Calculated properties

Crystal	Space group	Case	Functional	Density of states within about 0.2 eV of the Fermi energy [states/eV per atom]	Spin polarization near E_F [%]	Largest atomic spin magnetic moment [μB]
Fe2Co	Fmmm	(010)-oriented surface, 9.9 Å film	PBEsol	0.856	-43.69	2.687
fcc Co	-	(111)-oriented surface, 8.0 Å film	PW91	0.754	-60.19	1.723